DFT results

At the bond-order (force field) level, orthorhombic ZnCd2Te3 (Imm2, No. 44) (-1% equibiaxial strain in (010)) shows a lowest optical phonon at the zone centre (negative if imaginary) of 60.96 cm⁻¹. At the PET-MAD-S 1.6 (machine-learned potential) level, TaNbP2 (Imm2) shows a lowest optical phonon at the zone centre (negative if imaginary) of 162.7 cm⁻¹. At the PBE level, half-Heusler SnMnAu shows a lowest optical phonon at the zone centre (negative if imaginary) of 137.8 cm⁻¹. According to PET-OMat-S (machine-learned potential), rhombohedral CoNiC2O6 (R-3, No. 148) has a lowest optical phonon at the zone centre (negative if imaginary) of 196.6 cm⁻¹. According to PET-MAD-S 1.6 (machine-learned potential), trigonal ordered Hg0.5Zn0.5S (P3m1, No. 156) (ε_[0001] = +0.8%, uniaxial) has a lowest optical phonon at the zone centre (negative if imaginary) of 38.20 cm⁻¹. According to PBE, a sheet of TiCl3 (remark: doubtful) has a lowest optical phonon at the zone centre (negative if imaginary) of -209.3 cm⁻¹. At the optB88-vdW level, rhombohedral ordered Ca0.5Sr0.5F2 (R-3m, No. 166) shows a lowest optical phonon at the zone centre (negative if imaginary) of 115.6 cm⁻¹. According to GFN1-xTB (tight binding), tetragonal Ga2InAs3 (I-4m2, No. 119) has a lowest optical phonon at the zone centre (negative if imaginary) of 34.94 cm⁻¹. At the PBEsol level, orthorhombic ordered W0.5Mo0.5S3 (Amm2, No. 38) shows a lowest optical phonon at the zone centre (negative if imaginary) of -71.80 cm⁻¹. At the r2SCAN level, orthorhombic AuCsSe (Cmcm, No. 63) ((001) biaxial strain, ε∥ = +2.25%, ε⊥ = 0) shows a lowest optical phonon at the zone centre (negative if imaginary) of 11.33 cm⁻¹. At the PET-OMAD-S (machine-learned potential) level, cubic CdMoTa2 (Fm-3m, No. 225) shows a lowest optical phonon at the zone centre (negative if imaginary) of 101.4 cm⁻¹. According to PBEsol, YSc2N3 (P4/mmm) has a lowest optical phonon at the zone centre (negative if imaginary) of -125.3 cm⁻¹. According to PET-OMat-S (machine-learned potential), A15 Mo3Os (Pm-3n) (-1.2% biaxial strain in the (001) plane) has a lowest optical phonon at the zone centre (negative if imaginary) of 107.2 cm⁻¹. At the SevenNet-l3i5 (machine-learned potential) level, orthorhombic VZr2HfN2 (Amm2, No. 38) shows a lowest optical phonon at the zone centre (negative if imaginary) of 27.27 cm⁻¹. At the PBEsol level, orthorhombic PbGeO2 (Cmc2_1, No. 36) shows a lowest optical phonon at the zone centre (negative if imaginary) of -75.01 cm⁻¹. At the r2SCAN level, monoclinic TiNi (P2_1/m, No. 11) shows a lowest optical phonon at the zone centre (negative if imaginary) of 155.0 cm⁻¹. Experimentally, unstrained Na2CO3 (C2/m) has a refractive index of 1.535 (powder). At the r2SCAN level, monoclinic Na2CO3 (C2/m, No. 12) (-1.5% equibiaxial strain in (001)) shows a lowest optical phonon at the zone centre (negative if imaginary) of -58.61 cm⁻¹, a mean electronic relative permittivity of 2.281 and a long-wavelength refractive index (mean over directions) of 1.510. At the PBEsol level, Cs2InBiF6 (Fm-3m) (remark: doubtful) shows a lowest optical phonon at the zone centre (negative if imaginary) of 21.91 cm⁻¹. According to PET-OMat-S (machine-learned potential), orthorhombic HfSiO4 (Cmmm, No. 65) (ε_[001] = -0.75%, uniaxial) has a lowest optical phonon at the zone centre (negative if imaginary) of 147.9 cm⁻¹. At the PET-OMat-S (machine-learned potential) level, Mg3Hg5Se2Te6 (R3m) shows a lowest optical phonon at the zone centre (negative if imaginary) of 12.08 cm⁻¹. At the LDA level, trigonal ordered MgSe0.25Te0.75 (P3m1, No. 156) (-1% equibiaxial strain in (0001)) shows a lowest optical phonon at the zone centre (negative if imaginary) of 28.35 cm⁻¹ and a mean electronic relative permittivity of 5.484. According to WC, Cu3Au-type Zn3Ti has a lowest optical phonon at the zone centre (negative if imaginary) of 176.6 cm⁻¹. At the PET-OMAD-S (machine-learned potential) level, tetragonal GaMoAs (I4mm, No. 107) shows a lowest optical phonon at the zone centre (negative if imaginary) of 171.7 cm⁻¹. At the PET-MAD-S 1.6 (machine-learned potential) level, tetragonal Ti2SrBaO6 (P4/mmm, No. 123) shows a lowest optical phonon at the zone centre (negative if imaginary) of -154.7 cm⁻¹. At the PET-OMat-S (machine-learned potential) level, hexagonal Al6CuIr (P-6m2, No. 187) shows a lowest optical phonon at the zone centre (negative if imaginary) of -114.3 cm⁻¹. According to PET-OMat-S (machine-learned potential), hexagonal NiSe (P63/mmc) (at 3 GPa) has a lowest optical phonon at the zone centre (negative if imaginary) of 108.9 cm⁻¹. At the MACE-MPA-0 (machine-learned potential) level, monoclinic HfAl4GeSi2O14 (Cm, No. 8) shows a lowest optical phonon at the zone centre (negative if imaginary) of -84.46 cm⁻¹. At the PET-OMAD-S (machine-learned potential) level, monoclinic NbTaAsP (Cm, No. 8) shows a lowest optical phonon at the zone centre (negative if imaginary) of 91.92 cm⁻¹. According to PET-OMat-S (machine-learned potential), chalcopyrite AgGaS2 (I-42d) (+3% biaxial strain in the (001) plane, other dimensions held) has a lowest optical phonon at the zone centre (negative if imaginary) of 40.06 cm⁻¹. At the PET-MAD-S 1.6+D3(BJ) (machine-learned potential) level, orthorhombic Hg6SeSTe4 (C222, No. 21) shows a lowest optical phonon at the zone centre (negative if imaginary) of 15.25 cm⁻¹. According to PET-OMat-S+D3(BJ) (machine-learned potential), 1T-SnSe2 (P-3m1, No. 164) (under uniaxial strain of -2.25% in the [1-100] direction, other dimensions fixed) has a lowest optical phonon at the zone centre (negative if imaginary) of 120.0 cm⁻¹. According to PBEsol, monoclinic GeHf2N4 (P2_1/m, No. 11) has a lowest optical phonon at the zone centre (negative if imaginary) of 60.28 cm⁻¹.